With r2SCAN, of the electrons alone, at long wavelengths, we obtain for CdLi2S4Sn (space group I-42m) a refractive index of 2.164 and a birefringence of 0.088.

With r2SCAN, of the electrons alone, at long wavelengths, we obtain for LaO4Pa (space group R-3m) a refractive index of 2.241 and a birefringence of 0.003.

In the lab, CaSiO3 (phase not stated) shows a refractive index of 1.62. In the lab, CaSiO3 (wollastonite, P-1) shows a size of the birefringence of 0.014 (at 589 nm, gamma minus alpha). With r2SCAN, of the electrons alone, at long wavelengths, we obtain for calcium metasilicate (CaSiO3) (space group I4/mcm) a refractive index of 1.885 and a birefringence of 0.007.

With r2SCAN, of the electrons alone, at long wavelengths, we obtain for Bi2F7Rb (space group Pmmn) a refractive index of 1.628 and a birefringence of 0.056.